Simulation summary

## MgNi4O8 (space group R-3m), (0001) surface
band alignment (HSE06, as a correction to r2SCAN+U+rVV10) results
remark: about 1.9 eV more on a face of like energy; a learned potential puts a cut that couldn't be used 0.11 J/m² lower
barrier for holes from silicon by HSE06 at the most stable face: -0.23 eV

## K2TeO3 (space group P-3), (0001) surface, against: Si
band alignment (HSE06, as a correction to r2SCAN+rVV10) results
remark: about 0.6 eV more on a face of like energy
barrier for holes from silicon by HSE06 at the most stable face: -0.83 eV
limiting barrier from silicon by HSE06: -0.83 eV

## Cs₃K(TeO₃)₂(01-11) surface (space group P-3), against: Si
band alignment (HSE06, as a correction to r2SCAN+rVV10) results
remark: about 0.6 eV more on a face of like energy
barrier for holes from silicon by HSE06 at the most stable face: -0.60 eV
limiting barrier from silicon by HSE06: -0.60 eV